Calculated properties

Task: estimate the SevenNet-l3i5 (machine-learned potential) result for a neutral Pd-on-Zr antisite in MgZrPtPd in F-43m (32-atom cell, from the pure elements).
Answer: formation energy 0.6 eV